Simulation summary

When Bi-doped, O-deficient anatase TiO₂ (2 Bi_Ti + 1 V_O in 8 f.u.) (lowest arrangement found, stress-free, space group P-1) is calculated with r²SCAN+rVV10 (remark: not checked against measurements; the anatase cell is probably only metastable), the effective coordination number of Ti is 5.4, the largest displacement of Ti from its ideal site is 0.37 Å and the largest displacement of O from its ideal site is 1.24 Å. When Ti-substituted HfO₂ (monoclinic, P21/c) with a Ti cation fraction of 6.25% (clamped to the polar phase's (001) plane at +3% biaxial strain, in its own lowest orientation, one quasi-random Hf30Ti2O64 cell) is calculated with r²SCAN+rVV10, the effective coordination number of Ti is 5.4, the mean bond length of Ti is 1.997 Å, the effective coordination number of Hf is 6.6, the mean bond length of Hf is 2.128 Å, the effective coordination number of O is 3.4 and the mean bond length of O is 2.122 Å. We ran r²SCAN+rVV10 on Ti-substituted Hf₀.₅Zr₀.₅O₂ (monoclinic, P21/c) with a Ti cation fraction of 12.5% (clamped to the polar phase's (111) plane at 0% biaxial strain, in its own lowest orientation, one quasi-random Hf14Zr14Ti4O64 cell) (remark: the monoclinic phase is strongly distorted) and found that its effective coordination number of Ti is 5.3, its mean bond length of Ti is 1.969 Å, its effective coordination number of Hf is 6.4, its mean bond length of Hf is 2.117 Å, its effective coordination number of Zr is 6.1 and its mean bond length of Zr is 2.115 Å.